Computed values

compound  case  theory  remark  result
surface reaction CH3C(C)CHC(CH2)CH3(ads) + O(ads) → CH3C(C)CHC(CH)CH3(ads) + OH(ads) on Ru(0001)  -  harmonic transition-state theory on r2SCAN+rVV10//rev-vdW-DF2  the same calculation in rev-vdW-DF2 missed its lab check on barriers  log10 of the forward rate constant in site⁻¹ s⁻¹ at 200 °C and unit coverages -2.7; log10 of the forward rate constant in site⁻¹ s⁻¹ at 300 °C and unit coverages 0.1; log10 of the forward rate constant in site⁻¹ s⁻¹ at 400 °C and unit coverages 2.1; log10(k_rev/s⁻¹) at 300 °C, per site at unit coverages 1.1
surface reaction SiH(CH3)2_ads → SiHCH3_ads + CH3_ads over Cu(111)  -  harmonic transition-state theory on RPBE//rev-vdW-DF2  -  decadic logarithm of the forward rate coefficient in s⁻¹ at 200 °C -2.5; decadic logarithm of the forward rate coefficient in s⁻¹ at 300 °C 0.2; decadic logarithm of the forward rate coefficient in s⁻¹ at 400 °C 2.0; log10(k_rev/s⁻¹) at 300 °C, per site at unit coverages 8.8
reaction Hdmap* → dmap* + H* on Ni/Si-terminated NiSi(111)  Hdmap: 1-dimethylamino-2-propanol, dmap: 1-dimethylamino-2-propoxide  harmonic transition-state theory on RPBE//rev-vdW-DF2  -  decadic logarithm of the forward rate coefficient in s⁻¹ at 200 °C 6.4; decadic logarithm of the forward rate coefficient in s⁻¹ at 300 °C 7.3; decadic logarithm of the forward rate coefficient in s⁻¹ at 400 °C 7.9; log10(k_rev/s⁻¹) at 300 °C, per site at unit coverages -3.1; log₁₀ of the surface reaction probability per collision from the gas phase at 300 °C -11.3
C6* chain scission to CCCC* and C2* on Mo(110)  chain-C6: a chain of bare carbon atoms  harmonic transition-state theory on r2SCAN+rVV10//rev-vdW-DF2  the same calculation in rev-vdW-DF2 missed its lab check on barriers  decadic logarithm of the forward rate coefficient in s⁻¹ at 200 °C 6.5; decadic logarithm of the forward rate coefficient in s⁻¹ at 300 °C 7.7; decadic logarithm of the forward rate coefficient in s⁻¹ at 400 °C 8.6; log10(k_rev/s⁻¹) at 300 °C, per site at unit coverages -0.9
elementary step SiH2Br2* + * → SiH2Br* + Br* on tetragonal WSi2(112) with Si termination  -  harmonic transition-state theory on optB88-vdW//rev-vdW-DF2  the same calculation in rev-vdW-DF2 missed its lab check on barriers  decadic logarithm of the forward rate coefficient in s⁻¹ at 200 °C 9.8; decadic logarithm of the forward rate coefficient in s⁻¹ at 300 °C 10.2; decadic logarithm of the forward rate coefficient in s⁻¹ at 400 °C 10.5; log10(k_rev/s⁻¹) at 300 °C, per site at unit coverages -1.8; log₁₀ of the surface reaction probability per collision from the gas phase at 300 °C -1.8
RhCl(CO)2(a) → RhCl(CO)(a) + CO(a) on chlorine-precovered rhodium (111) at 3.0 Cl nm⁻²  lateral cell area: 1.01 nm²  harmonic transition-state theory on rev-vdW-DF2  this method missed its lab check on clean surfaces' barriers  decadic logarithm of the forward rate coefficient in s⁻¹ at 200 °C 11.9; decadic logarithm of the forward rate coefficient in s⁻¹ at 300 °C 12.1; decadic logarithm of the forward rate coefficient in s⁻¹ at 400 °C 12.2; log10(k_rev/s⁻¹) at 300 °C, per site at unit coverages 7.6; log10 of the reactive sticking probability at 300 °C, assuming no blocking by the layer 0.0
the reaction Ni(Me-amd)2* → Ni(Me-amd)* + Me-amd* on Si-terminated NiSi2(111)  Me-amd: N,N'-dimethylacetamidinate  harmonic transition-state theory on r2SCAN+rVV10//rev-vdW-DF2  the same calculation in rev-vdW-DF2 missed its lab check on barriers  decadic logarithm of the forward rate coefficient in s⁻¹ at 200 °C 7.5; decadic logarithm of the forward rate coefficient in s⁻¹ at 300 °C 8.5; decadic logarithm of the forward rate coefficient in s⁻¹ at 400 °C 9.2; log10(k_rev/s⁻¹) at 300 °C, per site at unit coverages -0.6; log₁₀ of the surface reaction probability per collision from the gas phase at 300 °C 0.0
the reaction ZnCl* + H* → Zn* + HCl* on Ir(111)  -  harmonic transition-state theory on r2SCAN+rVV10//rev-vdW-DF2  the same calculation in rev-vdW-DF2 missed its lab check on barriers; no saddle was found on the path  log10 of the forward rate constant in site⁻¹ s⁻¹ at 200 °C and unit coverages -3.4; log10 of the forward rate constant in site⁻¹ s⁻¹ at 300 °C and unit coverages -0.2; log10 of the forward rate constant in site⁻¹ s⁻¹ at 400 °C and unit coverages 2.0; log10(k_rev/s⁻¹) at 300 °C, per site at unit coverages 12.8
the reaction OH* → H* + O* on Pt(111)  -  harmonic transition-state theory on RPBE//rev-vdW-DF2  -  decadic logarithm of the forward rate coefficient in s⁻¹ at 200 °C 3.3; decadic logarithm of the forward rate coefficient in s⁻¹ at 300 °C 5.0; decadic logarithm of the forward rate coefficient in s⁻¹ at 400 °C 6.2; log10(k_rev/s⁻¹) at 300 °C, per site at unit coverages 5.0
splitting of surface-bound Rh(CH3CH(CH2)CH3)Cl2 into RhCl2 and CH3CH(CH2)CH3 adsorbates on the aluminum/rhodium-terminated (110) face of RhAl  -  harmonic transition-state theory on r2SCAN+rVV10//rev-vdW-DF2  the same calculation in rev-vdW-DF2 missed its lab check on barriers  decadic logarithm of the forward rate coefficient in s⁻¹ at 200 °C 4.9; decadic logarithm of the forward rate coefficient in s⁻¹ at 300 °C 6.3; decadic logarithm of the forward rate coefficient in s⁻¹ at 400 °C 7.3; log10(k_rev/s⁻¹) at 300 °C, per site at unit coverages 4.2
the reaction CH3NCHC* → CH2NCHC* + H* on Co/Si-terminated CoSi(100)  -  harmonic transition-state theory on optB88-vdW//rev-vdW-DF2  the same calculation in rev-vdW-DF2 missed its lab check on barriers  decadic logarithm of the forward rate coefficient in s⁻¹ at 200 °C -1.4; decadic logarithm of the forward rate coefficient in s⁻¹ at 300 °C 1.1; decadic logarithm of the forward rate coefficient in s⁻¹ at 400 °C 2.8; log10(k_rev/s⁻¹) at 300 °C, per site at unit coverages 8.9
reaction SiF* → F* + Si* on Mo/Si-terminated tetragonal MoSi2(110)  -  harmonic transition-state theory on optB88-vdW//rev-vdW-DF2  the same calculation in rev-vdW-DF2 missed its lab check on barriers  decadic logarithm of the forward rate coefficient in s⁻¹ at 200 °C 5.3; decadic logarithm of the forward rate coefficient in s⁻¹ at 300 °C 6.6; decadic logarithm of the forward rate coefficient in s⁻¹ at 400 °C 7.5; log10(k_rev/s⁻¹) at 300 °C, per site at unit coverages 7.5
*CH3C(CH2)CH3 → *CH3C(CH)CH3 + *H on Al3Ti(110) (Al-terminated)  -  harmonic transition-state theory on optB88-vdW//rev-vdW-DF2  the same calculation in rev-vdW-DF2 missed its lab check on barriers; the surface itself rearranges  decadic logarithm of the forward rate coefficient in s⁻¹ at 200 °C 1.1; decadic logarithm of the forward rate coefficient in s⁻¹ at 300 °C 2.8; decadic logarithm of the forward rate coefficient in s⁻¹ at 400 °C 4.1; log10(k_rev/s⁻¹) at 300 °C, per site at unit coverages 4.2; log₁₀ of the surface reaction probability per collision from the gas phase at 300 °C -8.3
elementary step COH* → OH* + C* on Ti5Si3(0001) with mixed Si/Ti termination  -  harmonic transition-state theory on optB88-vdW//rev-vdW-DF2  the same calculation in rev-vdW-DF2 missed its lab check on barriers; the program warned about an electronic state; its magnetic state may differ from rev-vdW-DF2's  decadic logarithm of the forward rate coefficient in s⁻¹ at 200 °C 8.8; decadic logarithm of the forward rate coefficient in s⁻¹ at 300 °C 9.6; decadic logarithm of the forward rate coefficient in s⁻¹ at 400 °C 10.1; log10(k_rev/s⁻¹) at 300 °C, per site at unit coverages -11.8
Si3H8* dissociation to SiH3SiHSiH3* + H* over the Ru/Si-terminated CsCl-type RuSi(110) slab  -  harmonic transition-state theory on optB88-vdW//rev-vdW-DF2  the same calculation in rev-vdW-DF2 missed its lab check on barriers; an adsorbate has partly split; the surface itself rearranges; it probably has a faster way to split  decadic logarithm of the forward rate coefficient in s⁻¹ at 200 °C 6.2; decadic logarithm of the forward rate coefficient in s⁻¹ at 300 °C 7.2; decadic logarithm of the forward rate coefficient in s⁻¹ at 400 °C 8.0
splitting of Ta(CH3)Cl4* into TaCl4* and CH3* on the Al3Ta(110) surface with aluminum as the outermost layer  -  harmonic transition-state theory on rev-vdW-DF2  this method missed its lab check on barriers  decadic logarithm of the forward rate coefficient in s⁻¹ at 200 °C 7.4; decadic logarithm of the forward rate coefficient in s⁻¹ at 300 °C 8.1; decadic logarithm of the forward rate coefficient in s⁻¹ at 400 °C 8.6